crystal, case, method, remark, "energy required for removal at the least strongly held site found, any ligands being taken from the surface [eV]"
I-exchanged Si(100)-(2×1):H (one H per dimer atom) with 3.4 H per nm² converted to I, "removal of one surface atom as SiI(g), in-plane supercell area: 1.18 nm2", rev-vdW-DF2//r²SCAN+rVV10, not checked against measurements; an upper bound, 6.01